DFT results

With PET-OMat-S (machine-learned potential), we obtain for MgPb$_2$S$_5$Sn$_2$ (R3m, rhombohedral) an average volume per atom of 24.3 Å³/atom.